First-principles data

* Fe1 H3 O3 (space group Cc): r2SCAN+U+rVV10 thermal pressure coefficient αK_T at room temperature calculated with r²SCAN+U 3.32 MPa/K